Q: What does DFT (PBEsol) give for SrScAgS$_3$ (space group Cmcm)?
A: The directional harmonic mean hole mass ⟨1/m$_h$*⟩⁻¹ is 0.518 m_e, the Hill shear modulus is 29.79 GPa, the modulus of elasticity (Hill average) is 77.14 GPa, the Poisson's ratio (Voigt–Reuss–Hill average) is 0.295 and the longitudinal wave speed c$_L$ in a polycrystal is 4.758 km/s.

Q: What does DFT (r2SCAN) give for LiGeP (space group R3m) (remark: doubtful)?
A: The directional harmonic mean hole mass ⟨1/m$_h$*⟩⁻¹ is 0.279 m_e.

Task: estimate the r2SCAN+D4 result for ordered Ga$_2$Se$_{2.5}$S$_{0.5}$ (space group Cm) (remark: doubtful).
Answer: directional harmonic mean hole mass ⟨1/m$_h$*⟩⁻¹ 0.861 m_e

Q: What does BEEF-vdW give for HgPbS$_2$ (space group Cm)?
A: The directional harmonic mean hole mass ⟨1/m$_h$*⟩⁻¹ is 0.488 m_e.

Task: estimate the DFT (r2SCAN) result for SrCd2PbTeSe3 (space group Pm).
Answer: directional harmonic mean hole mass ⟨1/m$_h$*⟩⁻¹ 0.577 m_e

Task: estimate the MS0 result for La$_2$Zr$_2$O$_5$Te$_2$ (space group I4/mmm).
Answer: directional harmonic mean hole mass ⟨1/m$_h$*⟩⁻¹ 0.506 m_e

Task: estimate the DFT (r2SCAN) result for In$_3$BP$_4$ (space group Amm2).
Answer: directional harmonic mean hole mass ⟨1/m$_h$*⟩⁻¹ 0.134 m_e

Q: What does r2SCAN+rVV10 give for PtSnS$_2$Se (space group C2/m)?
A: The directional harmonic mean hole mass ⟨1/m$_h$*⟩⁻¹ is 0.883 m_e, the Hill shear modulus is 13.87 GPa, the modulus of elasticity (Hill average) is 35.98 GPa and the Poisson's ratio (Voigt–Reuss–Hill average) is 0.297.

Task: estimate the DFT (r2SCAN) result for Sr2SiO4 (space group I4/mmm).
Answer: directional harmonic mean hole mass ⟨1/m$_h$*⟩⁻¹ 1.116 m_e

Q: What does DFT (LDA) give for ordered Rb$_{0.5}$K$_{0.5}$LiSe (space group P4mm)?
A: The directional harmonic mean hole mass ⟨1/m$_h$*⟩⁻¹ is 0.840 m_e, the Hill shear modulus is 16.02 GPa, the modulus of elasticity (Hill average) is 40.49 GPa, the elastic stiffness coefficient c$_{11}$ is 56.07 GPa and the elastic stiffness coefficient c$_{12}$ is 12.29 GPa.

Q: What does BEEF-vdW give for BiSO (space group I4/mmm)?
A: The directional harmonic mean hole mass ⟨1/m$_h$*⟩⁻¹ is 0.339 m_e.

Task: estimate the DFT (r2SCAN) result for Ag2Al2STe2Se (space group C2) (remark: doubtful).
Answer: directional harmonic mean hole mass ⟨1/m$_h$*⟩⁻¹ 1.093 m_e

Task: estimate the DFT (LDA) result for KIBr$_2$ (space group R$\bar{3}$m).
Answer: directional harmonic mean hole mass ⟨1/m$_h$*⟩⁻¹ 1.528 m_e, elastic stiffness coefficient c$_{11}$ 9.99 GPa, elastic stiffness coefficient c$_{12}$ 11.95 GPa, elastic stiffness coefficient c$_{13}$ 15.21 GPa and elastic stiffness coefficient c$_{33}$ 33.66 GPa

Task: estimate the SCAN+rVV10 result for ordered Cs$_{0.5}$Rb$_{0.5}$F (space group P4/mmm).
Answer: directional harmonic mean hole mass ⟨1/m$_h$*⟩⁻¹ 2.722 m_e

Q: What does DFT (PBEsol) give for Cu$_2$ZnI$_4$ (space group P$\bar{4}$2m)?
A: The directional harmonic mean hole mass ⟨1/m$_h$*⟩⁻¹ is 0.537 m_e, the Hill shear modulus is 13.73 GPa, the modulus of elasticity (Hill average) is 35.40 GPa, the elastic stiffness coefficient c$_{11}$ is 39.30 GPa, the elastic stiffness coefficient c$_{12}$ is 21.54 GPa and the elastic stiffness coefficient c$_{13}$ is 22.94 GPa.

Q: What does DFT (r2SCAN) give for ordered CdSiP$_{0.5}$Sb$_{1.5}$ (space group C2)?
A: The directional harmonic mean hole mass ⟨1/m$_h$*⟩⁻¹ is 0.130 m_e and the highest Γ-point phonon frequency of the simulation cell is 428.4 cm-1.